Calculated properties

- InGa₂AlO₆ (R3), [11̄00] axis strained uniaxially by -0.75%: PBE+D3(BJ) (remark: doubtful) hole eff. mass (directional harmonic avg.) 1.652 m_e
- scandium orthoborate (ScBO₃) (Pmmn): PBE hole eff. mass (directional harmonic avg.) 1.639 m_e
- ordered Sn₀.₅Ge₀.₅O₂ (P4̄2₁m): r²SCAN hole eff. mass (directional harmonic avg.) 1.457 m_e
- RbAgBr₂ (P3̄m1): PBEsol hole eff. mass (directional harmonic avg.) 1.058 m_e
- ordered In₁.₅Al₀.₅O₃ (R3): PBE (remark: doubtful) hole eff. mass (directional harmonic avg.) 2.732 m_e
- WMoSe₂Te₂ (P6̄m2), +2.4% (0001) biaxial strain, out-of-plane dimension fixed: rev-vdW-DF2 (remark: doubtful: the gap is so narrow that the bands may be inverted) hole eff. mass (directional harmonic avg.) 0.607 m_e
- Ag₂LiScCl₆ (Fm3̄m), at 3 gigapascals: PBE hole eff. mass (directional harmonic avg.) 1.317 m_e
- ordered Ge₀.₂₅Si₀.₇₅O₂ (Cmmm), ε_biax = +0.8% in the (001) plane: PBE hole eff. mass (directional harmonic avg.) 1.349 m_e
- Cd₇S₆Se (R3m): PBE hole eff. mass (directional harmonic avg.) 0.371 m_e
- ScInAl₂N₄ (P4/mmm): r²SCAN (remark: doubtful) hole eff. mass (directional harmonic avg.) 0.489 m_e
- Sc2InAlN4 (C2/m), +2.4% uniaxial strain along [100], other dimensions held: PBE (remark: doubtful: the k-points may have missed a band edge, or a crossing of bands) hole eff. mass (directional harmonic avg.) 0.635 m_e
- PbZrO3 (Pnma), +1% uniaxial strain along [010]: PBEsol (remark: doubtful) hole eff. mass (directional harmonic avg.) 0.802 m_e